First-principles data

1. Pd$_3$Sr$_2$Sb$_2$As(116) slab in Immm: r²SCAN E$_{vac}$ − E$_F$ 3.9 eV
2. In$_3$Pd(010) slab in Cmcm: r²SCAN E$_{vac}$ − E$_F$ 4.3 eV
3. alpha-WB in I41/amd, (110) surface: r²SCAN E$_{vac}$ − E$_F$ 4.7 eV
4. Tm$_3$N$_2$(10$\bar{1}$1) slab in P$\bar{3}$m1: r²SCAN+rVV10 E$_{vac}$ − E$_F$ 3.0 eV